When CdPo (F-43m) is calculated with r2SCAN+rVV10, the E_form is -0.30 eV atom⁻¹. We ran DFT-r2SCAN on Zr5Ge3 (P6_3/mcm) and found that its E_form is -0.88 eV atom⁻¹. We ran DFT-r2SCAN on Ti2C (P4_2/mnm) and found that its E_form is -0.73 eV atom⁻¹. When La2HgO4 (Pnma) is calculated with DFT-r2SCAN, the E_form is -2.76 eV atom⁻¹. When YMnC2 (Cmcm) is calculated with DFT-r2SCAN, the E_form is -0.35 eV atom⁻¹. We ran DFT-r2SCAN on RbInO2 (R-3m) and found that its E_form is -1.74 eV atom⁻¹. We ran r2SCAN+rVV10 on Sc2ZrTe4 (C2/m) and found that its E_form is -1.31 eV atom⁻¹. When Sr3PtSn3 (Imm2) is calculated with DFT-r2SCAN, the E_form is -0.80 eV atom⁻¹. When VSi (P2_13) is calculated with DFT-r2SCAN, the E_form is -0.45 eV atom⁻¹. When ZrTa3C4 (Pm-3m) is calculated with DFT-r2SCAN, the E_form is -0.77 eV atom⁻¹. We ran DFT-r2SCAN on Mn2Fe3Ga3 (Cm) and found that its E_form is -0.11 eV atom⁻¹. We ran DFT-r2SCAN on Sc4Pb2O (I4/mmm) and found that its E_form is -1.31 eV atom⁻¹. When SiSe (Cmc2_1) is calculated with r2SCAN+rVV10, the E_form is -0.33 eV atom⁻¹. When Ca4OSe3 (Pmn2_1) is calculated with DFT-r2SCAN, the E_form is -2.33 eV atom⁻¹. When TiW (Cmmm) is calculated with DFT-r2SCAN, the E_form is 0.01 eV atom⁻¹. When ordered MgGeAs0.5P1.5 (C2) is calculated with DFT-r2SCAN, the E_form is -0.39 eV atom⁻¹. We ran DFT-r2SCAN on Y2TaPd9 (P4/mmm) and found that its E_form is -0.77 eV atom⁻¹. We ran DFT-r2SCAN on Ta5Sb4 (I4/m) and found that its E_form is -0.21 eV atom⁻¹. When TcCoGa (I4mm) is calculated with DFT-r2SCAN, the E_form is -0.06 eV atom⁻¹. When RaCu2O2 (I4_1/amd) is calculated with DFT-r2SCAN, the E_form is -1.42 eV atom⁻¹. When ZrOsGe (P-62m) is calculated with DFT-r2SCAN, the E_form is -0.69 eV atom⁻¹. We ran DFT-r2SCAN on GeNbTe6 (Pm) and found that its E_form is -0.12 eV atom⁻¹. We ran DFT-r2SCAN on Y3CrC3 (Cmcm) and found that its E_form is -0.42 eV atom⁻¹. We ran DFT-r2SCAN on ZrZn2Sn (P4_2/mmc) and found that its E_form is -0.36 eV atom⁻¹.